Simulation summary

Compound; Symmetry; System; Theory; Remark; Result
PdAg4Sn; No. 12; (110) slab, 7.6 Å film; PBEsol; -; surface energy γ 1.0 J m⁻²
TiWMo2Co12; No. 187; Pb on the Mo site (Pb_{Mo}), 1 in 6; HSE06; -; density of states within about 0.4 eV of the Fermi energy 0.401 states/eV per atom
IrCu; -; (100)-cut slab, about 11 Å thick ({111} on the underlying cubic axes); HSE06; -; E_vac − E_F 5.0 eV
Ti3FePd12; No. 187; -; MS0; -; largest single-site spin moment (m_max) 3.630 μ_B
AuCu2Zn; No. 139; -; HSE06; doubtful: it includes the strain energy of another functional's geometry; formation enthalpy -0.1 eV per atom
wolframite indium orthotantalate; No. 13; Pt on the Ta site (Pt_{Ta}), 12.5% Pt; PBEsol; -; "total magnetic moment per cell 1 μ_B; largest single-site spin moment (m_max) 0.306 μ_B"
KCl3 (potassium trichloride); No. 2; (001) slab, 15.2 Å film; LDA; -; ionization potential 7.2 eV
Zr2Pd9Ga; No. 123; Ta on the Zr site (Ta_{Zr}), 1 in 4; vdW-DF2; -; density of states within about 0.4 eV of the Fermi energy 0.204 states/eV per atom